Calculated properties

Formula & Symmetry & Case & Method & Remark & Result \\
\hline
a-In-Ga-O (cation ratio In:Ga = 1:5) & - & Ga atom (bonded to 5 O; 3.50 Å from the defect) at an O vacancy with two H 4.2 and 7.2 Å away (charge +2; as one H on metal and a hydroxyl; the missing O was bonded to 3 Ga; the metals nearest to the vacant site are Ga at 1.9 Å, Ga at 2.2 Å, Ga at 2.3 Å, Ga at 3.0 Å and Ga at 3.0 Å) & r²SCAN & such values missed their lab check; a learned potential made the glass & gallium-71 quadrupolar coupling C_Q 16.0 MHz; asymmetry η$_Q$ of the quadrupole coupling tensor 0.74 \\
amorphous In-Ga-Zn oxide (In:Ga:Zn = 2:1:3) & - & Zn atom (with a share of the trapped electrons; neighbours O at 2.01, 2.05 and 2.09 Å; nearest metal In at 2.77 Å; 3.52 Å from the defect) at interstitial H (charge -1; as a hydroxyl; nearest metals Zn at 2.5 Å, In at 2.5 Å, Zn at 2.5 Å, Zn at 2.6 Å and In at 2.7 Å) & r²SCAN & a learned potential made the glass; it may ionize in a larger cell; metals trap two of the electrons, and in HSE06 such forms are almost never as stable as charge +1 & additional s electron count in the atom's sphere compared with its defect-free value 0.06 \\
Ta on the Sc sublattice at the Σ5 (310)[001] symmetric tilt GB of Cu3Au-type Al$_3$Sc & - & solute swapped for a Sc atom 3.7 Å from the plane of the boundary, one per 1.06 nm² of boundary area & r²SCAN & not checked against measurements & E$_{seg}$ relative to a substitutional site in bulk Al$_3$Sc (negative if bound) -0.48 eV \\
wurtzite AlN & P6$_3$mc & complex formed by Al-site B and Al-site Y (B$_{\mathrm{Al}}$–Y$_{\mathrm{Al}}$), charge +1, Cs symmetry, atom: the defect's B, with 3 N as neighbours & r²SCAN & - & highest single-atom vibrational wavenumber with all other atoms frozen 921 cm-1; second-highest vibrational wavenumber from the single-atom partial Hessian (all other atoms frozen) 816 cm-1; lowest principal Einstein frequency of the atom with the rest of the lattice held fixed 653 cm-1 \\
Al(N(CH$_3$)$_2$)2(EtCp)(a) → Al(N(CH$_3$)$_2$)(EtCp)(a) + N(CH$_3$)$_2$(a) on aluminum-terminated NiAl(100) & - & - & optB88-vdW//rev-vdW-DF2 & the same calculation in rev-vdW-DF2 missed its lab check & E$_a$,app (from the gas-phase reactant) -3.52 eV \\
(10-10) face of GaN whose topmost Ga atoms each carry one NH$_2$ and whose topmost N atoms each carry one H & - & band of the bend of NH bonded to Ga and Si (the higher in wavenumber of 2 such; one mode per cell) at the reacting site after the step N-H* + SiMe3(NMe2) → N-SiMe3* + HNMe2, cell area 1.0 nm² & r2SCAN+rVV10 & the product may have lower forms & ω$_{harm}$ 1179 cm-1 \\
AlAs & F-43m & Cu substituting for Al at the Al core of a 30° Shockley partial, Burgers vector 1/6⟨112⟩, line along ⟨110⟩, glide plane (111), core structure: glide set, with its core atoms paired along the line, one defect per 16.1 Å of line & r²SCAN & this method missed its lab check in Si & defect–dislocation binding energy at midgap E$_F$, q = 0 at the core and q = -1 in the bulk, positive for attraction 1.42 eV; defect–dislocation binding energy for q = +1, positive for attraction 2.56 eV; defect–dislocation binding energy for q = 0, positive for attraction 1.91 eV \\
hydroxylated monoclinic ZrO2(-111), with 4.5 bridging OH per nm² & - & N atom (in C6H18N3Ti; bonded to 2 C and Ti, and to Zr of the surface; one of 2 alike) of the adsorbed product of the step O-H* + Ti(NMe2)4 → O-Ti(NMe2)3* + HNMe2, coverage 0.75 per nm² & HSE06 ΔSCF on r2SCAN+rVV10 geometries & its lab check passed, but had no case like this; the product may have lower forms & BE(N 1s) relative to E$_{vac}$ of the surface prior to adsorption (single-line experimental calibration) 402.64 eV \\
interstitial La in amorphous Na$_2$Si$_2$O$_5$ & - & total charge +3, E$_F$ halfway between the band edges, sample mean over cells with the metal at each cell's lowest-energy site & r²SCAN & not checked against measurements; a learned potential made the glass & E$_{sol}$ vs. bulk La -4.40 eV; insertion energy relative to an isolated La atom -8.33 eV \\
Al$_{0.75}$Sc$_{0.25}$N:Mg,Si (8.33 and 8.33 cat%, respectively), layered hexagonal structure with the layers fixed flat & - & zero external stress, random alloy modelled by one Al$_{28}$Sc$_{12}$Si$_4$Mg$_4$N$_{48}$ SQS & r2SCAN+rVV10 & - & effective CN of Al 4.5; mean bond length of aluminum atoms 1.964 Å; effective CN of Si 4.3; mean bond length of silicon atoms 1.839 Å; effective CN of Sc 4.8; mean bond length of scandium atoms 2.106 Å \\
amorphous In-Ga-Zn oxide (In:Ga:Zn = 3:2:1) & - & O atom (neighbours Ga at 1.90 Å (which has 4 O), In at 2.28 Å (5 O), In at 2.34 Å (6 O), In at 2.35 Å (5 O); 2.48 Å from the defect) at an O vacancy (charge 0; the missing O was bonded to 4 In; nearest metals In at 1.7 Å, In at 2.1 Å, In at 2.1 Å, In at 2.3 Å and Ga at 3.3 Å), 1 eV broadening, energy scale calibrated to ZnO's measured peak & r2SCAN with half a core hole & such values missed their lab check; a learned potential made the glass & O K-edge onset energy (σ = 0.25 Mb) 530.95 eV; centre of gravity of the oxygen K-edge X-ray absorption spectrum over 528–548 eV 538.16 eV; location of the 1st of 2 maxima in the O K-edge absorption cross-section 534.0 eV; energy position of oxygen K-edge XANES peak 2 of 2 537.3 eV \\
α-cristobalite SiO2(101) with 4.9 single silanols per nm² & - & band of the bend of OH bonded to Si (mixed with the Si-O stretch of OH bonded to Si; the lower in wavenumber of 2 such; one mode per cell) at the reacting site before the step O-HfCl3* + iPrOH → O-HfCl2(OiPr)* + HCl (earlier: HfCl4 binds at O-H and loses Cl as HCl), 1.6 nm² cell & rev-vdW-DF2 & such values missed their lab check in r2SCAN+rVV10 & ω$_{harm}$ 858 cm-1 \\
Mg atom migration along the coincidence-matched Cu(111)/TiN(111) heterointerface with Ti-terminated TiN & - & periodic interface cell with 4:3 surface cells, 30° between the lattices, TiN strain -2.4% × -2.4% & r²SCAN & this method missed its lab check; an idealized interface & relative stability of substitutional Mg (energy above the lowest-energy Mg state there) 0.00 eV; energy difference between the substitutional Mg–vacancy pair on Cu sites and the most stable state of Mg there 0.71 eV \\
diamond cubic Si & Fd-3m & Sb on Si's site next to Zn on Si's site, net spin 1 μB at charge 0 and 0 μB at charge -1 & HSE & such values missed their lab check & ΔE$_{rel}$ at q = 0, initial geometry q = -1 0.09 eV; Huang–Rhys factor in charge state 0, starting from the geometry of charge state -1 4.1; effective vibrational quantum ħΩ at charge 0 along the generalized coordinate Q between charge states 0 and -1 22 meV; ΔE$_{rel}$ at q = -1, initial geometry q = 0 0.14 eV; Huang–Rhys factor in charge state -1, starting from the geometry of charge state 0 5.3; effective vibrational quantum ħΩ at charge -1 along the generalized coordinate Q between charge states 0 and -1 26 meV \\
ordered In$_{0.5}$Al$_{0.5}$P & P-4m2 & In-site Ti (Ti$_{\mathrm{In}}$) & DD-RSH-CAM & - & Ti–P nearest-neighbour bond length for charge +1 2.39 Å; Ti displacement from the ideal lattice site, charge state +1 0.01 Å; Ti–P nearest-neighbour bond length for charge 0 2.46 Å; Ti displacement from the ideal lattice site, charge state 0 0.01 Å; Ti–P nearest-neighbour bond length for charge -1 2.51 Å; Ti displacement from the ideal lattice site, charge state -1 0.01 Å \\
anatase TiO$_2$ & I4$_1$/amd & Ti-site Ni (Ni$_{\mathrm{Ti}}$), charge +1, spin 1/2, about Cs symmetry, nucleus: O with 3 Ti at 1.92 to 2.00 Å, 2.74 Å from the atom with the most spin, mean of 2 alike & HSE & a lower, rearranged state exists & p contribution to the site's PAW-sphere spin magnetisation 0.026 electrons \\